Computed values

The (331) face of Er3Pd8Sb4 in #225 was studied in r2SCAN meta-GGA, where its specific surface energy equals 1.2 J m⁻². Within r2SCAN meta-GGA, the (130) surface of V3GaC in Cmcm is found to have a workfunction of 4.7 eV.